Calculated properties

the gas-phase dissociative electron attachment e⁻ + SnMeF2 → SnMeF + F⁻ was studied in CCSD(T)//ωB97X-D3(BJ) (remark: not checked against measurements), where its thermochemical threshold energy at 0 K equals 0.21 eV.
Within B2GP-PLYP-D3(BJ)//ωB97X-D3(BJ), the reaction CH2BrI(g) + e⁻ → CH2Br⁺(g) + I⁻(g) + e⁻ (remark: not checked against measurements) is found to have a thermochemical threshold energy at 0 K of 7.76 eV.
the gas-phase dissociative electron attachment e⁻ + SiH2Et → SiHEt + H⁻ was studied in CCSD(T)//ωB97X-D3(BJ) (remark: not checked against measurements), where its thermochemical threshold energy at 0 K equals 2.17 eV.
the gas-phase dissociative ionization e⁻ + SiMe2(OMe)2 → SiMe(OMe)2 + CH3⁺ + 2 e⁻ was studied in ωB97M-V//ωB97X-D3(BJ) (remark: not checked against measurements), where its thermochemical threshold energy at 0 K equals 13.90 eV.
Within CCSD(T)//ωB97X-D3(BJ), the gas-phase dissociative ionization e⁻ + AgCl(CNMe) → AgCl⁺ + CNMe + 2 e⁻ (CNMe: methyl isocyanide) (remark: not checked against measurements) is found to have a thermochemical threshold energy at 0 K of 11.63 eV.
Within PBE0-D3(BJ)//ωB97X-D3(BJ), the gas-phase ion-pair formation e⁻ + AlEtCl → AlEt⁺ + Cl⁻ + e⁻ (remark: not checked against measurements) is found to have a thermochemical threshold energy at 0 K of 7.60 eV.
Within r²SCAN-D4//ωB97X-D3(BJ), the gas-phase ion-pair formation e⁻ + Hf(NMe2)3(NEtMe) → Hf(NMe2)2(NEtMe)⁺ + NMe2⁻ + e⁻ (remark: not checked against measurements) is found to have a thermochemical threshold energy at 0 K of 8.67 eV.
the gas-phase dissociative ionization e⁻ + TaF(NH2) → TaF + NH2⁺ + 2 e⁻ was studied in B2GP-PLYP-D3(BJ)//ωB97X-D3(BJ) (remark: not checked against measurements; a ground state's spin is unsure; spin-contaminated), where its thermochemical threshold energy at 0 K equals 15.65 eV.
the gas-phase dissociative electron attachment e⁻ + SiH3CH2SiH2Me → SiH3CH2SiH2⁻ + CH3 (parent molecule: 1,3-disilabutane) was studied in PBE0-D3(BJ)//ωB97X-D3(BJ) (remark: not checked against measurements), where its thermochemical threshold energy at 0 K equals 2.31 eV.
dissociative ionization of gas-phase GeH2(GeH3) by electron impact to give GeH(GeH3)⁺ + H + 2e⁻ was studied in ωB97M-V//ωB97X-D3(BJ) (remark: not checked against measurements), where its thermochemical threshold energy at 0 K equals 10.58 eV.
the gas-phase dissociative ionization e⁻ + SiMe2(NH2) → SiMe(NH2)⁺ + CH3 + 2 e⁻ was studied in r²SCAN-D4//ωB97X-D3(BJ) (remark: not checked against measurements), where its thermochemical threshold energy at 0 K equals 9.82 eV.
Within r²SCAN-D4//ωB97X-D3(BJ), the gas-phase dissociative ionization e⁻ + Hf(OMe)3(SMe) → Hf(OMe)2(SMe) + OCH3⁺ (rearranged) + 2 e⁻ (remark: not checked against measurements) is found to have a thermochemical threshold energy at 0 K of 12.41 eV.
the gas-phase dissociative electron attachment e⁻ + HNiPr2 → NHiPr⁻ + iPr (parent molecule: diisopropylamine) was studied in PBE0-D3(BJ)//ωB97X-D3(BJ) (remark: not checked against measurements), where its thermochemical threshold energy at 0 K equals 2.65 eV.
Within B2GP-PLYP-D3(BJ)//ωB97X-D3(BJ), dissociative electron ionisation of isolated Rh(NH3) (products: Rh, NH3⁺, 2 e⁻) (remark: not checked against measurements; a ground state's spin is unsure; an atom's spin-orbit lowering may be too small) is found to have a thermochemical threshold energy at 0 K of 10.93 eV.
the gas-phase ion-pair formation e⁻ + c-C4H7F → C4H7⁺ (SMILES [CH]1CCC1) + F⁻ + e⁻ (parent molecule: fluorocyclobutane) was studied in ωB97M-V//ωB97X-D3(BJ) (remark: not checked against measurements), where its thermochemical threshold energy at 0 K equals 8.51 eV.
the gas-phase dissociative electron attachment e⁻ + MeOH → CH3⁻ + OH (parent molecule: methanol) was studied in CCSD(T)//ωB97X-D3(BJ) (remark: not checked against measurements), where its thermochemical threshold energy at 0 K equals 3.81 eV.